1. zinc beryllium selenide ZnBe3Se4 (Pmn21, orthorhombic), carriers: holes: HSE06 with spin-orbit coupling where it matters, at 300 K density-of-states mass of the holes in HSE06 0.59 mₑ
2. potassium bismuth oxide KBiO2 (C2/c, monoclinic): r²SCAN formation energy -1.50 eV per atom
3. sodium neodymium telluride NaNd12Te14 (Pmm2, orthorhombic): r²SCAN+rVV10 volume 33.5 Å³ per atom
4. InGa2O3N (Ima2): HSE formation energy -1.30 eV per atom